Simulation summary

With rev-vdW-DF2, we obtain for SiF4 adsorbed on W(110) a ΔZPE of adsorption of 0.01 eV, a Bader charge on the adsorbate (net) of -0.09 e, a work function shift on adsorption at 1 adsorbate per 1.14 nm² of -0.07 eV and a highest unscaled harmonic adsorbate frequency ω_max of 978 1/cm. Calculations on one Al atom on free-standing monolayer 1H-WSe2 with two Se vacancies, one in each face and as close as they can be with r²SCAN+rVV10 (remark: this method missed its lab check) yield a depth of the deepest binding site below the free-atom energy (positive if bound) of 2.29 eV, an ETS − E_free atom for penetration through the sheet of -0.36 eV, a formation energy at the most stable site, referenced to bulk Al of 1.44 eV, a transition-state energy of through-layer migration, bulk aluminum as reference of 3.38 eV, a most favorable site energy, adatom on the perfect sheet as reference of -1.34 eV and a ΔETS for passing through the sheet (ref. adatom on pristine sheet) of 0.59 eV. Calculations on an In atom (bonded to 6 O at 2.06 to 2.52 Å) in a-In–Ga–Zn–O with cation ratio In:Ga:Zn = 4:1:1 (defect-free quenched configuration #2) with r²SCAN with semicore states (remark: such values missed their lab check, which had only other elements; a learned potential made the glass; the sign means little, as η is near 1) yield a ¹¹⁵In nuclear quadrupole coupling constant (C_Q) of 334 MHz. Calculations on the gas-phase dissociation ZrF3(NMe2) → ZrF3 + NMe2 with B2GP-PLYP-D3(BJ)//ωB97X-D3(BJ) (remark: not checked against measurements) yield a D_0 of 3.96 eV. Calculations on an O atom (bonded to 1 Si at 1.55 Å; 2.9 Å from the defect's centre; 3.7 Å into the amorphous SiO2 from the interface) at a Si dangling bond (backed by three O) with added O (charge -1; 3.0 Å into the amorphous SiO2 from the interface) in a stack of SiO₂/Si(001) with PBEsol ΔSCF on HSE06 geometries (remark: atoms' shifts narrowly missed their lab check; one small model of the interface; a bond of the stack has broken) yield a ΔBE (O 1s, same atom, with defect minus without) of -3.86 eV, an O 1s core-level shift in the initial-state approximation, with respect to the same atom in the absence of the defect of -3.05 eV and a final-state (screening) contribution to the O 1s binding energy shift relative to the same atom in the defect-free structure of -0.81 eV. With one-shot HSE06 on r²SCAN+rVV10 orbitals and geometries, we obtain for an isolated slab of 4 cation layers cleaved from bulk rutile TiO₂ (P42/mnm) along the (110) plane (2 adsorbed HF per face in a 2×1 cell (38 Å²)) (remark: not checked against measurements; sensitive to the arrangement of H; one-shot gaps come out too wide in this compound; the k-mesh can miss a band edge) an Eea relative to the bulk conduction-band edge (mean of both sides) of 4.06 eV. With rev-vdW-DF2 on r²SCAN+rVV10 geometries, we obtain for the reaction Sr-O + H2O → Sr-OH + H-O of one molecule with one Sr-O bond in SrTiO₃ (amorphous) (avg. over 3 typical bond sites) (remark: the same calculation in r2SCAN+rVV10 missed its lab check on reaction energies; a learned potential made the glass; the search is unsure in glasses with a metal; at some sites the attacked bond doesn't fully break) a product-state energy with the free molecule plus empty glass as the zero of energy (negative = more stable) of 0.07 eV. Calculations on gaseous IrCl2 with PBE0-D3(BJ) (remark: spin-orbit coupling is treated only roughly) yield a permanent dipole moment of 0.00 D, a highest occupied molecular orbital (HOMO) energy of -7.88 eV, a computed HOMO–LUMO gap of 3.19 eV, a zero point energy of 5.9 kJ/mol, a standard molar entropy at 298 K of 291 J/(mol K) and a harmonic wavenumber of the strongest infrared band of 428 1/cm. With PBE0-D3(BJ)//ωB97X-D3(BJ), we obtain for the gas-phase dissociative ionization e⁻ + Si(CH2tBu)F3 → Si(CH2tBu)F2 + F⁺ + 2 e⁻ (remark: not checked against measurements) a thermochemical threshold Eth(0 K) of 24.17 eV. With r²SCAN, we obtain for (Y, V) co-doped monoclinic ZrO₂ (P21/c) with 3.12% Y and 3.12% V on the cation sites (fully relaxed, single Zr₃₀YVO₆₄ SQS) (remark: not checked against measurements) an average high-frequency dielectric constant ε∞ of 4.91. With r²SCAN+rVV10, we obtain for a neutral P atom on N's site in clean GaN(0001)-(2×2) surface with Ga adatoms (in-plane supercell area 1.05 nm²) (remark: this method missed its lab check; includes a rearrangement of the surface) an E_seg, 6th → 4th layer (negative if favorable) of -0.44 eV. With rev-vdW-DF2, we obtain for Co adsorbed on free-standing single-layer 2H-WS₂ a lowest-energy charge state for a mid-gap Fermi level of 0.00 e. Calculations on oxygen vacancy near the a-Al₂O₃/a-InGaZnO₄ interface (within non-crystalline Al₂O₃, 1.2 Å from interface no. 1) with HISS (remark: one site in one model; one charge is only metastable; includes a wider rearrangement of the stack; a lower structure may be missing; the same calculation in HSE06 missed its lab check) yield a Fermi level above the amorphous InGaZnO₄ VBM at which charge states +2 and +1 have equal formation energy of 4.78 eV and a Fermi level above the amorphous InGaZnO₄ VBM at which charge states +2 and 0 have equal formation energy of 3.86 eV. Calculations on a Zn atom (bonded to 4 O at 1.87 to 2.14 Å) in amorphous InGaZnO4 of low density (5.24 g/cm³) (defect-free, quenched sample 3) with r²SCAN (remark: such values missed their lab check; a learned potential made the glass) yield an electric quadrupole interaction constant C_Q(⁶⁷Zn) of 29.7 MHz and a quadrupole asymmetry parameter η of 0.19. With r²SCAN-D4//ωB97X-D3(BJ), we obtain for dissociative electron attachment to gas-phase SiHClBr yielding SiClBr⁻ + H (remark: not checked against measurements) a thermochemical threshold Eth(0 K) of 0.74 eV. Calculations on wurtzite AlN with 6.25% Zn and 2.08% W on the cation sublattice (cell relaxed to zero stress, single Al₄₄Zn₃WN₄₈ SQS, all units switched together via the layered hexagonal phase) with LDA (remark: not checked against measurements) yield an energy barrier for polarization reversal of 175.1 meV per formula unit, a relative energy of the reversed state (initial state = 0, dopants not redistributed) of -5.3 meV per formula unit and a c-axis spontaneous polarization, half the polarization change on switching of 134.2 μC cm⁻². Calculations on an interstitial O₂ molecule in a-InZnO with In:Zn = 1:5 (site by a void, relaxed structure for q = 0: triplet O₂, r(O–Zn) = 2.34 Å at one end, no O–metal bond at the other) with HSE06 (remark: a learned potential made the glass; not checked against measurements, and a related check on crystals missed; one site in one model; includes a lasting rearrangement of the glass) yield a transition level ε(−2/0) measured down from the CBM of 0.34 eV, a transition level ε(−1/0) measured down from the CBM of 1.11 eV and a transition level ε(−2/−1) measured down from the CBM of -0.42 eV. Calculations on HF attack in aqueous solution that breaks the Si–Si bond of SiHF-Si on a (100)-type edge of a ten-atom silicon cage passivated with hydrogen (with 3 extra explicit water molecules and 1 M etchant, via an associative route) with r²SCAN-D4/SMD//B3LYP-D4 (remark: this method missed its lab check; in ωB97M-V/SMD it lies below a neighboring minimum, so is no barrier from that side) yield a relative Gibbs energy of TS1 (Si-F bond forming and H transfer, 25 °C, separated reactants taken as zero) of 30.4 kJ/mol and a relative Gibbs energy of the third transition state (hydrogen transfer, 25 °C, separated reactants = 0) of 54.3 kJ/mol. With HSE06 on r²SCAN geometries, we obtain for an O atom (bonded to 4 Zn at 1.97 to 2.04 Å) in a-In–Ga–Zn–O with cation ratio In:Ga:Zn = 1:3:6 (defect-free quenched configuration #1) (remark: such values missed their lab check; a learned potential made the glass) a ¹⁷O quadrupole coupling C_Q (eQV_zz/h) of 3.86 MHz. Calculations on a-In–Ga–Zn–O with cation ratio In:Ga:Zn = 3:1:2 (without defects) with LAK on r²SCAN geometries (remark: such values missed their lab check, which had only other elements; a learned potential made the glass) yield a site- and sample-averaged magnitude of the quadrupolar coupling C_Q for ¹¹⁵In (7 quenched samples) of 205 MHz, a lowest per-sample mean magnitude of the ¹¹⁵In nuclear quadrupole coupling constant C_Q across 7 quenched samples of 191 MHz, an average absolute indium-115 quadrupole coupling constant C_Q (largest of 7 quenched samples) of 218 MHz and a scatter (1σ) of the mean size of the quadrupole coupling C_Q of ¹¹⁵In (over 7 quenched samples) of 11 MHz. With r²SCAN, we obtain for wurtzite AlN with 16.7% Mg and 16.7% Zr on the cation sublattice ((0001) film, 0% epitaxial strain, one Al₃₂Mg₈Zr₈N₄₈ SQS supercell) (remark: not checked against measurements) a c-axis longitudinal acoustic velocity with piezoelectric stiffening of 8.72 km s⁻¹. Calculations on the complex formed by oxygen-site fluorine and hydrogen in an interstitial position in quartz (O₂Si) (P3₂21, #154) (ground-state configuration in each charge state) with r²SCAN (remark: the pair may not be bound; not checked against measurements) yield a transition level ε(−2/0) measured from the VBM of 6.37 eV, a linear pressure coefficient of ε(0/-2) − E_VBM of -28 meV/GPa and a pressure coefficient of the depth of the (0/-2) charge transition level below the conduction band edge of 121 meV/GPa. With r²SCAN+rVV10, we obtain for an antiparallel bilayer of SnS2 on GaS sliding from AbbA BaC to AbbA CbA stacking (site letters run upward, cations lowercase and anions uppercase, layers constrained to equal in-plane lattice constants) (remark: not checked against measurements) a lattice constant of 3.612 angstrom, a biaxial strain ε applied to the GaS layer of 1.01 %, a biaxial strain ε applied to the SnS₂ layer of -1.17 %, a change in the vacuum-to-vacuum electric potential difference, top minus bottom of 12.5 mV, a half the magnitude of the change in 2D out-of-plane polarization on switching of 0.055 pC/m and an interlayer binding energy (in AbbA BaC stacking) of 15.42 meV/Å². With r²SCAN on HSE06 geometries, we obtain for interstitial O next to interstitial O in bixbyite In2O3 (Ia-3) (charge +1, spin 1/2, about C1 symmetry, nucleus: O with 1 O at 1.46 Å and 2 In at 2.08 to 2.24 Å, part of the defect, 2.64 Å from the atom with the most spin) a ¹⁷O CQ of -19.5 MHz and a local spin population from Voronoi analysis of 0.056 electrons. Calculations on manganese solute at the Σ3[11̄0](112) symmetrical tilt grain boundary in body-centered cubic molybdenum (on the Mo site under the strongest compression, 1 solute/0.73 nm²) with r²SCAN (remark: this method missed its lab check) yield an energy change on moving the solute from a substitutional site in bulk Mo to the segregation site of 0.11 eV. With HSE06, we obtain for Dy-doped polar orthorhombic Hf₀.₅Zr₀.₅O₂ (Pca2₁) with Dy on 12.5% of cation sites and charge-compensating vacancies on 3.12% of O sites (unstressed, one Hf₁₄Zr₁₄Dy₄O₆₂ special quasi-random structure, single-domain, long axis labelled 1, positive 3 along the polarization relative to the fluorite parent phase) (remark: not checked against measurements; functionals disagree widely) a d33 of -0.4 pm/V and a clamped-film piezoelectric coefficient d33,f along c of -1.09 pm/V. Calculations on Co substituting for Ru at the metastable form of the coincidence interface of RuAl(110) with O-terminated α-quartz SiO2(0001) (solute coverage 1 atom per 1.26 nm², 10:6 coincidence cell, 0° rotation, SiO₂ strained 1.1% and -1%) with RPBE (remark: the same calculation in r2SCAN missed its lab check; an idealized interface, with no sites tried inside the SiO2; the partner has distorted; the clean interface may be only metastable; the host has moments that may be an artifact; the interface was relaxed in a higher electronic state; the conductor would break within itself first; the fracture surfaces are metastable; the bare oxygen-rich face may have a lower form) yield a change in Griffith work of interfacial separation per solute atom (Rice-Wang, negative if embrittling), solute on the RuAl fracture surface of 0.29 eV. Calculations on the gas-phase reaction [IrCl(cod)]2 → 2 IrCl(cod) (cod: 1,5-cyclooctadiene) with a collision-limit estimate on PBE0-D3(BJ) (remark: not checked against measurements) yield an upper limit of log10 k∞ (k∞ in s⁻¹) at 200 °C of -5.3, an upper limit of log10 k∞ (k∞ in s⁻¹) at 300 °C of -0.7 and an upper limit of log10 k∞ (k∞ in s⁻¹) at 400 °C of 2.6. Calculations on the reaction Si-H* + Si2H6 → Si-SiH3* + SiH4 on Si(100)-(2×1), with one H on each dimer atom (1.18 nm² cell, gas at 10 Pa) with transition-state theory on HSE06-D3(BJ)//r²SCAN+rVV10 (remark: not checked against measurements) yield a lg(k_des/s⁻¹) for gaseous product desorption, T = 250 °C of 13.0. With binary-encounter-Bethe (BEB) theory on Hartree-Fock orbitals with an ωB97M-V threshold, we obtain for gaseous Nb(SH)2 (name: bis(sulfanyl)niobium) (remark: not checked against measurements; Hartree-Fock's electronic state may differ from DFT's) a total electron-impact ionization cross section Q_ion(8 eV) of 0.0478 Å², a total electron-impact ionization cross section Q_ion(10 eV) of 0.385 Å², a total electron-impact ionization cross section Q_ion(12 eV) of 1.50 Å², a total electron-impact ionization cross section Q_ion(15 eV) of 3.72 Å², a total electron-impact ionization cross section Q_ion(20 eV) of 7.07 Å² and a total electron-impact ionization cross section Q_ion(30 eV) of 10.8 Å². Calculations on an O atom (bonded to 1 In and 2 Ga; 3.34 Å from the defect) at an O vacancy holding one H (charge +1; as H on metal; the missing O was bonded to 1 In, 1 Ga and 1 Zn; nearest metals Ga at 1.8 Å, In at 2.3 Å, Zn at 2.6 Å, Ga at 3.3 Å and Zn at 3.5 Å) in a-In–Ga–Zn–O with cation ratio In:Ga:Zn = 2:1:1 with HSE06 on r²SCAN geometries (remark: such values missed their lab check; a learned potential made the glass) yield a ¹⁷O quadrupole coupling C_Q (eQV_zz/h) of 5.29 MHz. With HSE06, we obtain for Ni12P5 (I4/m) (r2SCAN structure) an average Fermi velocity of 4.25 ×10⁵ m/s.